Calculated properties

Q: What does r2SCAN+U give for Rb₂Mn(SO₄)₂·6H₂O (space group P2₁/c)?
A: The mean on-site interatomic force constant (IFC) for Rb is 32 N/m, the mean on-site interatomic force constant (IFC) for Mn is 158 N/m, the mean on-site interatomic force constant (IFC) for H is 257 N/m, the mean on-site interatomic force constant (IFC) for S is 1226 N/m and the mean on-site interatomic force constant (IFC) for O is 434 N/m.

Q: What does HSE06 + SOC give for mobile electrons in Ba₂Ag₂SbP (space group P-6m2)?
A: The absolute Seebeck coefficient S(T = 900 K) at doping level N = 1e+18 cm⁻³ is 30 μV K⁻¹, the absolute Seebeck coefficient S(T = 900 K) at doping level N = 1e+19 cm⁻³ is -212 μV K⁻¹, the absolute Seebeck coefficient S(T = 900 K) at doping level N = 1e+20 cm⁻³ is -308 μV K⁻¹ and the absolute Seebeck coefficient S(T = 900 K) at doping level N = 1e+21 cm⁻³ is -153 μV K⁻¹.

Q: What does r2SCAN+U give for MnCr₂SnO₆ (space group R3) (temperature: 300 K)?
A: The phonon frequency at which cumulative κ_lat reaches 50% of the total is 73 cm^-1 and the phonon frequency at which cumulative κ_lat reaches 90% of the total is 136 cm^-1.

Task: estimate the r2SCAN+U result for CrF2 (space group P21/c).
Answer: mean on-site interatomic force constant (IFC) for Cr 235 N/m and mean on-site interatomic force constant (IFC) for F 115 N/m

Q: What does HSE06 + SOC give for mobile electrons in AgPb₂Br₅ (space group C2/c)?
A: The largest ratio of power factor to scattering time at 300 K is 12 ×10¹⁰ W/(m K² s), the largest ratio of power factor to scattering time at 600 K is 17 ×10¹⁰ W/(m K² s) and the largest ratio of power factor to scattering time at 900 K is 18 ×10¹⁰ W/(m K² s).

Q: What does r2SCAN+U give for NaMnVO₄ (space group Pnma)?
A: The average Na vibrational frequency ωav is 186 cm^-1, the average Mn vibrational frequency ωav is 172 cm^-1, the average V vibrational frequency ωav is 418 cm^-1 and the average O vibrational frequency ωav is 415 cm^-1.

Q: What does DFT (r2SCAN) give for Rb₂ThF₆ (space group P-62m) (remark: signs depend on the cell's orientation)?
A: The electronic contribution to the Pockels coefficient r11 is 0.36 pm/V.

Task: estimate the hybrid DFT (HSE06) result for Ba₄Hf₃TiO₁₂ (space group Amm2).
Answer: electronic part of the relative permittivity (εel) 4.24, refr. index 2.06, birefringence Δn 0.031, below-bandgap Fresnel reflectance 0.120 and electronic polarizability volume 35.3 Å³ per formula unit

Task: estimate the r2SCAN+rVV10 result for BeSb₂ (space group C2/c) (remark: without LO-TO splitting).
Answer: highest optical phonon frequency at Γ 533 cm^-1

Q: What does DFT (r2SCAN) give for bazirite (BaZrSi₃O₉)?
A: The mean on-site interatomic force constant (IFC) for Ba is 73 N/m, the mean on-site interatomic force constant (IFC) for Zr is 392 N/m, the mean on-site interatomic force constant (IFC) for Si is 748 N/m and the mean on-site interatomic force constant (IFC) for O is 326 N/m.

Q: What does DFT (r2SCAN) give for Ba3MgGeN4 (space group Pnna) (at 300 K)?
A: The phonon frequency at which cumulative κ_lat reaches 50% of the total is 40 cm^-1 and the phonon frequency at which cumulative κ_lat reaches 90% of the total is 300 cm^-1.

Task: estimate the r2SCAN + SOC result for mobile holes (h⁺) in RbCaAs (space group P4/nmm).
Answer: absolute Seebeck coefficient S(T = 300 K) at doping level N = 1e+18 cm⁻³ 735 μV K⁻¹, absolute Seebeck coefficient S(T = 300 K) at doping level N = 1e+19 cm⁻³ 537 μV K⁻¹, absolute Seebeck coefficient S(T = 300 K) at doping level N = 1e+20 cm⁻³ 341 μV K⁻¹ and absolute Seebeck coefficient S(T = 300 K) at doping level N = 1e+21 cm⁻³ 162 μV K⁻¹